Crystal & Space group & Functional & Remark & Electron effective mass [m_e] \\
\hline
LuSi2TaO8 & I-4 & DFT-PBEsol & doubtful: the k-points may have missed a band edge, or a crossing of bands & 3.75 \\